Calculated properties

- Rb8Ge4Sb4O3S13I4 (No. 1): r2SCAN+rVV10 net moment 0.0 μB/atom
- tetragonal NiZn, spin-orbit: if heavy: r2SCAN meta-GGA phonon-limited resistivity at 300 K along the best direction 2.51 μΩ cm, ratio of the highest to the lowest resistivity by direction 1.97, phonon-limited resistivity at 77 K by Ziman's formula in r2SCAN, with any correction for spin-orbit coupling 0.58 μΩ cm, rise of the phonon-limited resistivity with temperature at 300 K in r2SCAN, with any correction for spin-orbit coupling 0.362 % per K, Drude lifetime of the electrons at 300 K in r2SCAN, with any correction for spin-orbit coupling 31.4 fs, plasma energy in r2SCAN, with any correction for spin-orbit coupling 6.47 eV